formula	system	functional	remark	reaction energy for dissociation at 0 K [eV]
dissociation of SnFI⁻ into SnI⁻ and F in the gas phase	-	ωB97M-V//ωB97X-D3(BJ)	not checked against measurements	5.03
the gas-phase dissociation AlCl2(NH2)⁺ → AlCl(NH2)⁺ + Cl	-	ωB97M-V//ωB97X-D3(BJ)	not checked against measurements	2.43
gas-phase dissociation EtOH⁺ → C2H5⁺ + OH	parent molecule: ethanol	ωB97M-V//ωB97X-D3(BJ)	not checked against measurements	1.78
gas-phase fragmentation of the HfCl(NH₂)⁻ anion to Cl⁻ and neutral Hf(NH₂)	-	ωB97M-V//ωB97X-D3(BJ)	not checked against measurements	2.27
I⁺ elimination from RhI(CO)₃⁺ in vacuum to yield Rh(CO)₃	-	ωB97M-V//ωB97X-D3(BJ)	not checked against measurements; includes a large, rough spin-orbit shift	4.41
dissociation of SiOCl₂⁻ into SiCl₂⁻ and O in the gas phase	-	ωB97M-V//ωB97X-D3(BJ)	not checked against measurements	6.03
gas-phase dissociation GaCl(OiPr)⁺ → GaCl⁺ + OiPr	-	ωB97M-V//ωB97X-D3(BJ)	not checked against measurements; the ion is at best metastable	3.94
gas-phase dissociation TiCl3(NMe2)⁻ → TiCl3 + NMe2⁻	-	ωB97M-V//ωB97X-D3(BJ)	not checked against measurements	4.76